Compound  Symmetry  System  Theory  Remark  Result
BaFeO6I  P312  -  r2SCAN+rVV10  not the ground state; doubtful  hole effective mass mh* harmonically averaged over directions 4.339 m_0
Al5As6In  R3, no. 146  neutral As-site vacancy (site 3 of 4), 24-atom host supercell  GGA-PBEsol  doubtful  calculated largest gap near EF 0.391 eV
Ge2SSb4Te7  Pm, no. 6  -  GGA-PBEsol  doubtful: the gap is so narrow that the bands may be inverted  hole effective mass mh* harmonically averaged over directions 0.377 m_0
Ga2In2S3Se  -  substitutional Ge on the Ga site (next to 1 In and 3 S) in a sheet, dopant: Ge, 25%  LAK  -  calculated largest gap near EF 1.271 eV; calculated energy gap between occupied and unoccupied states 0.000 eV
NbFe4Pt5  P4/mmm  (110) surface, 7.7 Å film  GGA-PBEsol  -  electron work function 4.9 eV
As4Cd2InV  I-4, no. 82  -  vdW-DF3-opt2  -  D(E) averaged from about 0.4 eV below to about 0.4 eV above EF 0.294 states/eV per atom
MgPb2SSe2(11-20) surface  P3m1, no. 156  4.1 Å thick  r²SCAN  -  specific surface energy 0.2 J m⁻²
RbK2H2F  I4/mmm  (110) surface, 11.2 Å film  GGA-PBEsol  -  calculated E_gap 2.9 eV